When orthorhombic Sr2Ca2SbBr5 [Immm] is calculated with r2SCAN+rVV10, the volume is 32.8 Å³/atom.
We ran r2SCAN+rVV10 on monoclinic Cd4AsSe2Cl [Pm] and found that its density is 5.21 g/cm³, its energy above competing phases is 57 meV/atom and its cohesive energy is 2.51 eV/atom.
We ran DD-r2SCANH with spin-orbit coupling on tetragonal LiGaTiS4 [I-4] and found that its excess of the least direct gap over the band gap by DD-r2SCANH is 0.38 eV.
When tetragonal NaAgF4 [I4/mcm] is calculated with r2SCAN (remark: without LO-TO splitting), the highest zone-center phonon is 578 cm-1.